Calculated properties

crystal & system & method & remark & result \\
\hline
bare Mo(110) & O atom (bonded to C, and to 2 Mo of the surface) of intact adsorbed RuCpEt(CO)2, coverage 0.89 per nm² & r2SCAN+rVV10 & - & bond length O-C 1.34 Å; shortest bond length O-Mo (to the surface) 2.19 Å; longest bond length O-Mo (to the surface) 2.25 Å; height above the adsorbate-free surface's top heavy atom 1.8 Å \\
α-cristobalite SiO2(101) with 4.9 single silanols per nm² & O atom (in C4H12NO3Si; bonded to C and O; accepting an H bond from O) of the adsorbed product of the step O-SiMe2(NMe2)* + O3 → O-SiMe(NMe2)(CH2-OOOH)* (earlier: SiMe2(NMe2)2 binds at O-H and loses NMe2 as HNMe2), coverage 0.61 per nm² & r2SCAN+rVV10 & the product may have lower forms & bond length O-C 1.41 Å; bond length O-O 1.48 Å; hydrogen-bond length from H to its acceptor (accepted from O) 1.95 Å; height above the adsorbate-free surface's top heavy atom 1.5 Å \\